First-principles data

| Crystal | System | Method | Remark | Result |
|---|---|---|---|---|
| SiO2/Si(001) (model 4) | Si dangling bond (backed by three Si, a centre of the Pb family) near the interface, 1.3 Å into the Si from interface 1, total charge 0, reaction: Si• + H2 → Si-H + H | LC-ωPBE + transition-state theory with a kT/h prefactor | one path at one site in one model; the released atom ends up bonded, not free; the same calculation in HSE06 missed its lab check | log10 of the zero-point-corrected forward rate per second (at 125 °C) 3.3; log10 of the zero-point-corrected forward rate per second (at 400 °C) 7.5; log10 of the zero-point-corrected reverse rate per second (at 125 °C) 6.9; log10 of the zero-point-corrected reverse rate per second (at 400 °C) 9.6 |
| SiO2 on Si0.75Ge0.25(110) strained to Si | Si dangling bond (backed by three Si, a centre of the Pb family) near the interface, 0.9 Å into the Si0.75Ge0.25 from interface 1, total charge 0, reaction: Si• + HF → Si-F + H | HSE06 + transition-state theory with a kT/h prefactor | one path at one site in one model; the released atom ends up bonded, not free; not checked against measurements | log10 of the zero-point-corrected forward rate per second (at 125 °C) 2.5; log10 of the zero-point-corrected forward rate per second (at 400 °C) 7.0; log10 of the zero-point-corrected reverse rate per second (at 125 °C) -0.5; log10 of the zero-point-corrected reverse rate per second (at 400 °C) 5.2 |
| Si dangling bond (three C back bonds) near the interface of SiO2 with the polar faces of 4H-SiC | 0.8 Å into the 4H-SiC from interface 1, the Si face, (0001), of 4H-SiC against SiO2, total charge 0, reaction: Si• + HCl → Si-Cl + H | HSE06 + transition-state theory with a kT/h prefactor | one path at one site in one model; the released atom ends up bonded, not free; an end point may not be fully relaxed; the reactants have a lower arrangement; not checked against measurements | log10 of the zero-point-corrected forward rate per second (at 125 °C) -3.8; log10 of the zero-point-corrected forward rate per second (at 400 °C) 3.3 |